compound & case & theory & result \\
\hline
gaseous Zn(dmae)⁻ & singlet, rearranged, anion of: (2-dimethylaminoethoxo)zinc & ωB97X-D3(BJ) & Zn-O distance 2.018 Å; Zn-N distance 4.971 Å \\
gaseous Zn(OSiMe3)⁻ & singlet, anion of: (trimethylsiloxo)zinc & ωB97X-D3(BJ) & Zn-O distance 2.029 Å \\
first transition state in the aqueous cleavage of the Zn-O bond of Zn(OH)(H2O)2-OZn(OH)(H2O)2 (a cluster model of an oxide of In, Ga, Zn or Sn, such as IGZO or ITO) by H3PO4 & 3 further explicit waters, etchant at 1 mol/L, a path on which the metal first binds the new group; at this point: Zn-O forms & B3LYP-D4/C-PCM & Zn-O distance (bond to the leaving group) 1.947 Å; magnitude of the imaginary frequency 65 cm-1; Zn-O distance (forming bond) 2.989 Å; angle between the forming bond and the bond to the leaving group 85 degrees \\
first transition state in the aqueous cleavage of the Zn-O bond of Zn(OH)(H2O)2-OIn(OH)2(H2O) (a cluster model of an oxide of In, Ga, Zn or Sn, such as IGZO or ITO) by HF & 3 further explicit waters, etchant at 1 mol/L, a path on which the metal first binds the new group; at this point: Zn-F forms & B3LYP-D4/C-PCM & Zn-O distance (bond to the leaving group) 1.970 Å; magnitude of the imaginary frequency 101 cm-1; Zn-F distance (forming bond) 2.630 Å; angle between the forming bond and the bond to the leaving group 68 degrees \\